DFT results

Task: estimate the r2SCAN+DMFT at 600 K with a fixed double counting result for MnTi2 in Fd-3m (double counting: fixed, bands: r2scan, kelvin: 600, wavelength: 5000).
Answer: paramagnetic gap from the DMFT optics calculation 0.0 eV, R(5000 nm) from DMFT 78 %, DMFT-calculated linear absorption coefficient for 5000 nm light 20.0 per μm, DMFT optical conductivity integrated up to 0.5 eV, normalized to the band-structure value 101 %, α_sol (flat surface, DMFT) 36.8 % and daylight transmittance of a 10 nm film of the metal from dynamical mean-field theory 19 %

Q: What does r2SCAN, for the best-conducting or the mean polarisation give for orthorhombic Ge5Y3 (remark: above a zero of ε1 at 1.08 eV that is too damped to count)?
A: The first plasmon energy Ep (best-conducting or mean polarisation) is 15.69 eV.

Task: estimate the r2SCAN+rVV10 result for ScNi2Al in Fm-3m.
Answer: shear modulus of elasticity 70 GPa and Young's modulus 181 GPa

Task: estimate the r2SCAN with the coupling to phonons result for Ga3Tb in P6_3/mmc.
Answer: Sommerfeld constant from r2SCAN with any spin-orbit coupling correction included 3.09 mJ/(mol K²)

Q: What does r2SCAN+rVV10 give for FeO6SbTi in P4_2nm?
A: The ¹²¹Sb quadrupole coupling constant is 1.90 mm/s.

Q: What does HSE06 give for AsCd2Sb3Sn2 in C2 (temperature: 300) (remark: without scattering by electrons)?
A: The lattice thermal conductivity (LTC) along the highest-LTC direction, HSE06-BTE, 300 K is 5.67 W/(m K), the orientation-averaged phonon thermal conductivity at 300 K excluding phonon-isotope scattering (BTE with the HSE06 hybrid functional) is 5.47 W/(m K), the a-axis lattice thermal conductivity at 300 K (BTE, HSE06) is 5.58 W/(m K), the lattice thermal conductivity κb at 300 K from HSE06 BTE calculations is 5.39 W/(m K) and the κL along c at 300 K (HSE06, phonon BTE) is 5.23 W/(m K).

Task: estimate the GIPAW in r2SCAN-L, on the structure from r2SCAN result for SiPN3 in Pmn21 (element: P).
Answer: NMR chemical shift of phosphorus-31 -22 ppm and Ω_max(³¹P) 110 ppm

Task: estimate the r2SCAN result for Mg2Ge3O8 in C2/m.
Answer: bulk modulus K 169 GPa